crystal & space group & case & method & result \\
\hline
MgGeO2 & P4/nmm & - & WC & average electron effective mass 0.44 m0 \\
Fe5Mn3Pt2 & R-3m & - & PBE & lattice parameter a 4.136 Å; lattice parameter c 25.39 Å; calculated density 11.05 g/cc; mean nearest-neighbour (NN) spacing 2.444 Å \\
Sc2InN3 & P-3m1 & +3% biaxial strain in the (0001) plane & r2SCAN+D3(BJ) & computed direct gap E_g,dir 2.600 eV \\
PbCdSeTe & R3m & - & PBEsol & Hill shear modulus 22.12 GPa; polycrystalline Young's modulus (Hill) 58.33 GPa; C11 80.88 GPa; C12 38.44 GPa; C13 41.96 GPa; C33 75.36 GPa \\